Calculated properties

Q: What does DFT (PBEsol) give for polar orthorhombic (Pca21) ZrO2 with Sr on 6.25% of the cation sites and Mo on 6.25% of the cation sites (stress-free, one quasi-random Zr28Sr2Mo2O64 cell, single domain, axis 1 the long one and 3 along the polarization as counted from fluorite) (remark: not checked against measurements)?
A: The second-order elastic constant C11 is 282 GPa, the second-order elastic constant C22 is 332 GPa, the second-order elastic constant C33 is 327 GPa, the second-order elastic constant C23 is 112 GPa, the second-order elastic constant C13 is 88 GPa and the second-order elastic constant C12 is 109 GPa.